We ran spin-polarised G0W0 from r2SCAN on NiMn(BO3)2 (space group No. 148) (start: r²SCAN) and found that its G0W0 quasiparticle energy of the lowest unoccupied d level measured from E_C (r2SCAN start) is 0.00 eV. We ran spin-polarised G0W0 from r2SCAN on MoBO3 (space group No. 167) (start: r²SCAN) and found that its G0W0 quasiparticle energy of the lowest unoccupied d level measured from E_C (r2SCAN start) is 0.00 eV.